crystal  space group  case  functional  heat of formation [eV per atom]
Ba3NaN  P63/mmc  -  r²SCAN+rVV10  -0.41
Ti2O7S  Pna21  -  HSE  -2.44
Li2AgTaTe4  I222  -  r²SCAN+rVV10  -0.56
LiNa4F5  R-3m  -  r²SCAN  -2.97
IrZrSb  F-43m  -  r²SCAN+rVV10  -1.09
CrRbBr3  P21/c  -  r²SCAN+rVV10  -1.42
Bi2ZnTiO6  I4mm  -  r²SCAN+U  -1.99
GaCuMg  Amm2  -  r²SCAN  -0.18
ReCrW2B4  Pmm2  without spin polarization  r²SCAN  -0.32
MnRhPtSn  I-4m2  -  r²SCAN  -0.57
Pb2GeSiO6  Pmn21  -  r²SCAN  -1.97
Au5RbCs4  P4/m  -  GGA-PBE  -0.31
AuPd2CsS4  Cmmm  -  r²SCAN+rVV10  -0.55
BaAs2P  C2/m  -  r²SCAN+rVV10  -0.80
SrLaCuTiO6  F-43m  -  r²SCAN  -2.80
CdPtF6  R-3  -  r²SCAN  -1.92